First-principles data

Na3Ce3ThS8 [R-3m] by r2SCAN+rVV10 -> formation energy from the elements -2.08 eV per atom